We ran PBEsol on Ti₂VC₂N (space group C2/m, no. 12) (remark: doubtful: it relaxed to a cell whose proportions differ from the given one's by over 8%) and found that its cell volume per atom is 9.3 Å3/atom.
When PdAu₂AgIn (space group P3m1, no. 156) (on the lattice of CoAu2AgIn) is calculated with PBEsol, the minimum optical phonon frequency ω_min at the Γ point (imaginary modes negative) is 80.05 cm⁻¹.
We ran M06-2X on Be₂LiGaSe₄ (space group I4̄2m, no. 121) and found that its computed smallest direct gap is 5.836 eV.
When MgYScAl (space group F4̄3m, no. 216) is calculated with HISS, the minimum optical phonon frequency ω_min at the Γ point (imaginary modes negative) is 192.3 cm⁻¹.
We ran BEEF-vdW on BeZn₃S₃Te (space group P3m1, no. 156) and found that its hole eff. mass (directional harmonic avg.) is 0.287 m_0.
When HfW₂Si₆ (space group C222, no. 21) is calculated with PET-OMat-S (machine-learned potential), the minimum optical phonon frequency ω_min at the Γ point (imaginary modes negative) is 116.1 cm⁻¹.
We ran r2SCAN on PtPdAl2 (space group Fm-3m) (remark: doubtful: two programs disagree under PBEsol) and found that its EPC constant λ is 0.636.
We ran rev-vdW-DF2 on MgCuSe2 (space group Cm) and found that its mean density of states in a window of roughly ±0.2 eV centred on EF is 0.617 states/eV per atom.